{"compound": "4H-SiC", "space_group": "P63mc", "system": "N in an interstitial position neighboring P on the Si site (N_i–P_Si), 4H polytype, charge +1, spin 1/2, on the quasi-cubic site of Si, about C1 symmetry, nucleus: C with 1 N at 1.36 Å, 1 P at 1.73 Å and 1 Si at 1.82 Å, with the most spin", "method": "HSE06", "A_iso(¹³C) [MHz]": 72.6, "¹³C anisotropic hyperfine parameter b (A∥ = a + 2b) [MHz]": 65.3, "spin-up minus spin-down electron count in the atom's Voronoi cell [electrons]": 0.657, "integrated s spin density inside the atomic PAW sphere [electrons]": 0.022, "p-projected spin magnetization within the atom's PAW sphere [electrons]": 0.353}